{"compound": "CuO(dmap) adsorbed on Cu(111)", "system": "dmap: 1-dimethylamino-2-propoxide", "method": "rev-vdW-DF2", "r(Cu–O) within the adsorbate [Å]": 1.82}